r2SCAN+rVV10 run on monoclinic La2CoTiS5 (No. 14) finished: formation energy = -1.9 eV atom⁻¹
r2SCAN+D4 run on trigonal TeSe2 (No. 144) finished: formation energy = 0.0 eV atom⁻¹
r2SCAN+U run on rhombohedral LaTiO3 (No. 167) finished: formation energy = -3.6 eV atom⁻¹
r2SCAN run on orthorhombic Ba2Sc2Se5 (No. 62) finished: formation energy = -2.1 eV atom⁻¹
r2SCAN run on Cu2Ru2O5 (P1) finished: formation energy = -0.9 eV atom⁻¹
r2SCAN run on rhombohedral Ba3Ca4Gd3Lu3NiTe12 (No. 146) finished: formation energy = -1.6 eV atom⁻¹
r2SCAN+rVV10 run on rhombohedral ZnS (No. 160), no spin finished: formation energy = -0.7 eV atom⁻¹ [experiment: ZnS (zinc blende, F-43m): formation enthalpy -49.2 kcal/mol (298 K)]
r2SCAN+rVV10 run on triclinic InSnBSe5 (No. 2) finished: formation energy = -0.4 eV atom⁻¹
r2SCAN run on tetragonal TiV2C (No. 129) finished: formation energy = -0.5 eV atom⁻¹
r2SCAN+rVV10 run on trigonal ScC3Bi4 (No. 156) finished: formation energy = -0.1 eV atom⁻¹
r2SCAN+rVV10 run on orthorhombic Fe2Ge (No. 57) finished: formation energy = 0.0 eV atom⁻¹
r2SCAN run on tetragonal CaTaWC (No. 129) finished: formation energy = 0.0 eV atom⁻¹